Calculated properties

r²SCAN+rVV10 run on a 3-atom Ir cluster on Ge(100)-(2×1), with one H on each dimer atom, lowest form found, including any reaction with the surface (remark: it reacts with the surface, and a lower structure may well be missing) finished: net Bader charge on the cluster = -1.80 e, net Hirshfeld spin moment on the cluster = 0.0 μB, adhesion energy against the free cluster frozen in this shape (positive if bound) = 14.95 eV